BEEF-vdW gives KNaAu4 in F-43m, no. 216 a density of 10.17 g/cc and a DOS(E_F) of 0.29 per eV per atom.
r2SCAN+rVV10 predicts that NaLi11P4 in Pm-3m has a K_0 of 46 GPa.
Boltzmann equation in r2SCAN+rVV10 gives HgCd7Te8 in F-43m, no. 216 a κ_L anisotropy (max/min) at 300 K from the r²SCAN phonon BTE of 1.00, a r2SCAN BTE phonon thermal conductivity κ_ph in the direction of poorest heat conduction at 300 K of 1.79 W/m-K, a mean relative phonon linewidth at 300 K (BTE, r2SCAN) of 3.40 % and a BTE-calculated mean phonon thermal conductivity κ_ph at 300 K using the r²SCAN functional of 1.79 W/m-K.
r²SCAN predicts that Ba4YBi2TaO12 in Cm has a mean atomic volume of 15.8 Å³ per atom.
r²SCAN gives Nb2VMoSe6 in P63/mcm, no. 193 an E_f of -0.96 eV per atom.
HSE06 gives CaScInO4 in Pnma, no. 62 a calculated energy band gap of 4.74 eV.
r²SCAN gives GdLu3O6 in Pm, no. 6 a K_0 of 166 GPa.
r²SCAN predicts that Zr8N7 in Fm-3m, no. 225 has a density of 7.11 g/cc, an energy relative to competing phases of 12 meV atom⁻¹, a cohesive energy of 7.09 eV per atom and a DOS(E_F) of 0.44 per eV per atom.
r²SCAN gives GeSiB5 in C2 an E_f of 0.01 eV per atom.
r²SCAN gives the (112) surface plane of Cu2SiP2 in I-42d, no. 122 an E_surf of 0.88 J/m^2.
r²SCAN gives NiMn4N5 in I4/m, no. 87 a shear elastic modulus of 138 GPa and a modulus of elasticity in tension of 345 GPa.
HSE06 predicts that PaBeCSb in P4/nmm, no. 129 has a calculated lowest direct bandgap of 0.34 eV.
PBE0 predicts that Sr2Br3F13 in P-1 has a high-frequency dielectric constant of 2.06, a lowest optical phonon frequency at Γ of 35 cm⁻¹ and a max. Gamma-point phonon frequency (incl. LO/TO splitting) of 596 cm⁻¹.
r²SCAN gives NiAs-type VTe in P63/mmc, no. 194 a calculated energy band gap of 0.59 eV.
r2SCANh gives LiNbMoO6 in P-421m a calculated lowest direct bandgap of 3.37 eV and a density of 4.84 g/cc.
r2SCAN+DMFT at 600 K with U = 9 eV and a fixed double counting, paramagnetic, with an assumed rate for phonons gives ScMnPd2Sb2 in P-4m2, no. 115 (u: 9.0, double counting: fixed, bands: r2scan, kelvin: 600) a DMFT resistivity in the paramagnetic state at 600 K of 165 micro-ohm cm and a paramagnetic DMFT Seebeck coefficient at 600 K of 17 μV/K.